RPBE//rev-vdW-DF2 predicts that HF adsorbed on Al/Ni-terminated NiAl(110) (remark: the same calculation in rev-vdW-DF2 missed its lab check) has an adsorption energy (negative values indicate binding) of -0.01 eV.
RPBE-D3//r2SCAN+rVV10 predicts that ZrCp(NMe2)3 adsorbed on bare Ge(100), with buckled dimers (p(2×2)) (coverage 0.78 per nm², intact) (remark: the same calculation in r2SCAN+rVV10 missed its lab check) has an E_ads (negative for stable adsorption) of -1.33 eV.
optB88-vdW//rev-vdW-DF2 gives Al(CH3)BrCl adsorbed on Al/Sc-terminated Al3Sc(111) (remark: the same calculation in rev-vdW-DF2 missed its lab check; some starts fell apart, so it may be short-lived) an adsorption energy (negative values indicate binding) of -1.89 eV and a formation energy E_f with respect to solid aluminum and gaseous HBr, CH4, HCl and H2 of -3.65 eV.
r2SCAN+rVV10 predicts that pyrrole adsorbed on bare α-Al2O3(0001) (coverage 0.73 × 10¹⁴ cm⁻², molecular state) has an E_ads (negative for stable adsorption) of -1.39 eV.
optB88-vdW//rev-vdW-DF2 predicts that H-precovered Ru(0001) (9.8 H per nm²) with adsorbed Ru(CO)4 (cell cross-section 1.02 nm^2) (remark: the same calculation in rev-vdW-DF2 missed its lab check on clean surfaces; it may split as it lands) has an adsorption energy (negative values indicate binding) of -3.33 eV.
CCSD(T)-corrected RPA+rSE//r2SCAN+rVV10 gives α-cristobalite SiO2(101) with 4.9 NH2 per nm² and adsorbed SiCl4 (coverage 0.61 × 10¹⁴ cm⁻², molecular state) (remark: not checked against measurements; the surface is metastable, as it has a lower form) an E_ads (negative for stable adsorption) of -0.43 eV.
RPBE-D3//r2SCAN+rVV10 gives Ti(NMe2)4 adsorbed on hydroxylated monoclinic ZrO2(-111), with 4.5 bridging OH per nm² (coverage 0.75 × 10¹⁴ cm⁻², molecular state) (remark: not checked against measurements; a bond of the surface opens) an E_ads (negative for stable adsorption) of -1.52 eV.
RPBE//rev-vdW-DF2 predicts that CH3C(CH3)NH adsorbed on Mo(111) (remark: the same calculation in rev-vdW-DF2 missed its lab check) has an adsorption energy (negative values indicate binding) of -0.84 eV and a formation energy taking CH4(g), NH3(g) and H2(g) as reference states of 2.64 eV.
ωB97M-V//r2SCAN+rVV10 predicts that CH2F2 on the bare (101) surface of anatase TiO2 (coverage 0.86 × 10¹⁴ cm⁻², molecular state) (remark: not checked against measurements) has an E_ads (negative for stable adsorption) of -0.58 eV.
rev-vdW-DF2 gives Al(N(CH3)2)2Cl adsorbed on Al-terminated θ-CuAl2(001) (remark: this method missed its lab check) an adsorption energy (negative values indicate binding) of -2.80 eV and a formation energy E_f with respect to solid aluminum and gaseous CH4, NH3, HCl and H2 of -0.61 eV.
HSE06-D3//r2SCAN+rVV10 gives WF6 on a suspended single layer of MoS2 (coverage 0.72 × 10¹⁴ cm⁻², molecular state) (remark: not checked against measurements) an E_ads (negative for stable adsorption) of -0.44 eV.
RPA@PBEsol//r2SCAN+rVV10 gives HCl adsorbed on hydroxylated bixbyite In2O3(111), with 3.4 bridging OH per nm² (coverage 0.56 per nm², intact) (remark: not checked against measurements; at best metastable, as a reacted form is lower in r2SCAN+rVV10) an E_ads (negative for stable adsorption) of -0.17 eV.